Computed values

1. amorphous HfO2 surface at a coverage of 6.7 OH per nm², surface Hf atom (bonded to 6 O, and to F of the adsorbate; 3.3 Å below the adsorbate-free surface's top heavy atom) beside intact adsorbed SF4, coverage 0.84 per nm²: HSE06 ΔSCF on r2SCAN+rVV10 geometries (remark: its lab check passed, but had no case like this; one small patch, and a learned potential made the glass; less sure for a transition metal in a compound) Hf 4f7/2 binding energy shift relative to the substrate peak 0.37 eV